compound; case; functional; remark; result
GaAs (gallium monoarsenide); defect pair of the hydrogen interstitial and a missing gallium atom (H(i)–v(Ga)), charge state -1, total spin 1/2, point group approx. Cs; r²SCAN on HSE06 geometries; probably depends on the cell's size; "integrated spin density summed over all As sites 0.85 electrons; integrated spin density summed over all Ga sites 0.14 electrons; integrated spin density summed over all H sites 0.01 electrons"
diamond (carbon); arsenic on a lattice site (As(C)), defect charge 0, electron spin 1/2, point symmetry close to C_3v; r²SCAN on HSE06 geometries; the cell is far too small for this state; "integrated spin density summed over all As sites 0.07 electrons; integrated spin density summed over all C sites 0.94 electrons"
α-quartz silicon(IV) oxide; defect pair of carbon on the silicon site and arsenic on the silicon site (C(Si)–As(Si)), q = 0, S = 1/2, approximately C1 symmetry; r²SCAN on HSE06 geometries; this charge is never the stable one; "integrated spin density summed over all As sites 0.37 electrons; integrated spin density summed over all C sites 0.00 electrons; integrated spin density summed over all O sites 0.63 electrons; integrated spin density summed over all Si sites 0.01 electrons"